Calculated properties

HSE run on Na2AuSb [Cmcm] finished: computed band gap = 0.66 eV
r2SCAN+rVV10 run on magnesium tellurite [P6₃22] finished: energy of formation = -1.94 eV per atom
HSE run on AgBeAlTe₃ [Cc] finished: computed band gap = 2.02 eV
r²SCAN run on Hf₄OsIr₃ [Im3̄m] finished: volume = 17.3 Å³ per atom